formula, case, method, remark, result
the aqueous cleavage of the Ga-As bond of Ga(OH)2(H2O)-AsH2 (a cluster model of GaAs) by OH⁻, "2 further explicit waters, etchant at 1 mol/L, hydrolysis", r2SCAN-D4/SMD//B3LYP-D4, this method missed its lab check; includes the metal's uptake of water; the metal may hold too few waters, "free energy of the pre-reaction complex with respect to the isolated reactants at 25 °C -61.6 kJ/mol; Gibbs free energy of the first transition state (Ga-O bond formation and Ga-As bond cleavage) relative to the separated reactants at 25 °C 26.3 kJ/mol; Gibbs energy of the intermediate relative to the separated reactants (with the bond broken and no new group other than water on the metal, 25 °C) 7.4 kJ/mol; relative free energy of the second transition structure (H transfer) at 25 °C, with the sum of the isolated reactants set to zero 1.4 kJ/mol; Gibbs free energy of the product complex relative to the separated reactants at 25 °C -54.5 kJ/mol"
breaking of the silicon-silicon bond in SiH2(OH)-SiH2OH (a molecular model of silicon) by the OH⁻ ion in water, "3 further explicit waters, etchant at 1 mol/L, associative path", DLPNO-CCSD(T)/CBS//B3LYP-D4 plus ωB97M-V/SMD solvation, this method missed its lab check, "free energy of the pre-reaction complex with respect to the isolated reactants at 25 °C -18.2 kJ/mol; first transition-state free energy with respect to infinitely separated reactants (silicon–oxygen bond formation and hydrogen transfer, 25 °C) 27.5 kJ/mol; relative Gibbs energy of intermediate 1 (adduct, 25 °C, separated reactants = 0) 13.3 kJ/mol; relative Gibbs energy of TS2 (Si-Si cleavage, 25 °C, separated reactants = 0) 35.4 kJ/mol; ΔG of the second intermediate vs. separated reactants (bond broken, new group bound to the center, 25 °C) 2.1 kJ/mol; ΔG(separated reactants → H-transfer TS3) at 25 °C 8.9 kJ/mol"